Calculated properties

Compound  Symmetry  Theory  Remark  ⟨d⟩ from the In site to its 6 NNs [Å]
Y3In4N7  C2/m  DFT-r2SCAN  -  2.374
In  I4/mmm  DFT-PBE  doubtful  3.295
ordered YIn1.5Al0.5N3  Cm  DFT-r2SCAN  -  2.374
KInP2S7  C2  DFT-PBE  -  2.668
InSbSeTe2  P21/m  PBE+D3(BJ)  -  2.898